Simulation summary

(100)-oriented ScTaCo₂Bi₂ surface in Pmn2₁, 8.6 Å film | HISS+SOC | electron affinity 3.70 eV